Computed values

Within PBEsol+DMFT, a neutral vacancy on the Se sublattice (v$_\text{Se}$) in Mo$_3$VS$_6$Se$_2$ (P$\bar{6}$m2) (36-atom cell) is found to have a largest lasting magnetic moment of any d shell in the paramagnetic regime of 0.519 Bohr magnetons and a max. instantaneous d moment of 1.842 Bohr magnetons. A neutral vacancy on the Fe sublattice (V$_\text{Fe}$) in MnFeBr$_4$ (R$\bar{3}$m) (24-atom cell) was studied in r2SCAN+rVV10, where its DOS near E$_F$ (about ±0.4 eV) equals 0.325 states/eV per atom, its spin polarisation in the vicinity of the Fermi level equals -19.32 %, its net magnetic moment of the simulation cell (spin only) equals 33.99 Bohr magnetons and its highest spin moment of any atom equals 4.597 Bohr magnetons. The (100) surface of LaYS3 (P21/m) (15.6 Å film) was studied in r2SCAN+SOC, where its electron affinity equals 4.32 eV. N incorporated on the O sublattice (N$_\text{O}$) (2-fold site) in BaVO$_3$Cl (Pnma) (1 in 24) was studied in PBEsol, where its substitution energy equals 5.01 eV. Within r2SCAN, Mn incorporated on the Rh sublattice (Mn$_\text{Rh}$) in IrRh$_2$Pt (P4/mmm) (1 in 16) (remark: doubtful) is found to have a net magnetic moment of the simulation cell (spin only) of 1.831 Bohr magnetons. Within r2SCAN, a neutral vacancy on the Sr sublattice (V$_\text{Sr}$) (site 1 of 2) in NaSr$_2$InBr$_6$ (R3) (30-atom cell, from the pure elements) is found to have an E$_{form}$ of 5.14 eV. Bi2Sb3GaTe9 (Cm) was studied in r2SCAN+D3(BJ), where its lattice parameter a equals 20.86 Å, its length of lattice vector b equals 4.250 Å, its lattice parameter c equals 14.27 Å, its crystallographic density D$_x$ equals 6.745 g/cm³, its mean nearest-neighbour distance equals 2.948 Å and its β angle of the conventional unit cell equals 128.8 degrees. Within PBEsol, a neutral vacancy on the Al sublattice (V$_\text{Al}$) (site 2 of 8) in Al$_8$N$_7$P (Cm) (32-atom cell, from the pure elements) is found to have an E$_{form}$ of 4.00 eV. The (110) surface of VCo2Ga (Fm-3m) (6.0 Å film) was studied in PBEsol (remark: doubtful: the k-mesh, or the interpolation on it, may be too coarse), where its highest spin moment of any atom equals 0.166 Bohr magnetons. In3AlGaP5 (Pm) was studied in PBEsol, where its crystallographic density D$_x$ equals 4.252 g/cm³, its mean nearest-neighbour distance equals 2.429 Å, its lattice parameter a equals 6.982 Å, its length of lattice vector b equals 4.044 Å, its lattice parameter c equals 16.65 Å and its β angle of the conventional unit cell equals 97.95 degrees. Y$_7$LuAsP$_3$Te$_4$ (C2) (middle pair) was studied in r2SCAN, where its DOS near E$_F$ (about ±0.4 eV) equals 0.344 states/eV per atom and its pair interaction energy E$_{int}$ (negative values indicate attraction) equals -0.010 eV. Within PBEsol, a neutral Rh antisite on the Cu site (Rh$_\text{Cu}$) in CuRhF$_6$ (R$\bar{3}$) (32-atom cell) is found to have a net magnetic moment of the simulation cell (spin only) of 6 Bohr magnetons and a highest spin moment of any atom of 0.775 Bohr magnetons. Within PBEsol+DMFT, Zr5TiN (Cm) is found to have a computed VBM–CBM gap of 0.00 eV. Within HSEsol, Li$_2$ZnCdAs$_2$ (P$\bar{4}$m2) is found to have a volume per atom of 18.4 Å3/atom. Within r2SCAN+rVV10, Ni5AgIn9 (P31m) is found to have an E$_{form}$ of -0.18 eV per atom. Within PBEsol, the (100) CoPdNi$_2$ surface (I$\bar{4}$m2) (5.4 Å film) is found to have a surface energy of 2.45 J m-2. Within PBEsol, a (100) film of NiHfAs2 (about 10 Å thick (on the ordered crystal's own axes), with P for the outermost As) is found to have a computed VBM–CBM gap of 0.00 eV. CoMnS$_3$ (P2$_1$/m) was studied in r2SCAN (remark: doubtful), where its arithmetic mean of the Voigt and Reuss shear moduli equals 32.03 GPa, its E$_{VRH}$ equals 83.46 GPa, its Poisson's ratio (Hill) equals 0.303, its isotropic aggregate V$_P$ equals 5.150 km s⁻¹, its v$_t$ (polycrystal) equals 2.739 km s⁻¹ and its elastic Debye temperature θ$_D$ equals 359.1 K. Within HSE06, Sc$_{14}$Hf$_{14}$Ir$_{19}$Pd$_2$ (P$\bar{1}$) (middle pair) (remark: doubtful: it includes the strain energy of another functional's geometry) is found to have a pair interaction energy E$_{int}$ (negative values indicate attraction) of 0.064 eV. Hf3ZrTi2N6 (P1) was studied in optB88-vdW, where its DOS near E$_F$ (about ±0.4 eV) equals 0.360 states/eV per atom. Within r2SCAN, Cr incorporated on the Ag sublattice (Cr$_\text{Ag}$) in AgGaTe$_2$ (I$\bar{4}$2d) (1 in 8) is found to have a net magnetic moment of the simulation cell (spin only) of 4.998 Bohr magnetons and a highest spin moment of any atom of 4.173 Bohr magnetons. Mn3Cr3Fe5Si5 (R3m) was studied in r2SCAN (remark: doubtful), where its E$_{form}$ equals -0.21 eV per atom. Within optB86b-vdW, the (010) TaW$_2$Mo surface (Imm2) (11.2 Å film) is found to have a DOS near E$_F$ (about ±0.2 eV) of 0.658 states/eV per atom. Within r2SCAN, a thin film exposing the (101) face of NbPd (about 9 Å thick ({111} on the underlying cubic axes), with Cd for the outermost Nb) is found to have a DOS near E$_F$ (about ±0.2 eV) of 0.700 states/eV per atom.